First-principles data

HSE06 hybrid DFT gives Al2Si2AsP [Cm] a calculated band gap of 1.70 eV.
HSE06+BSE predicts that CaHfGeO5 [C2/c] has a refractive index at 589 nm with excitons of 1.977.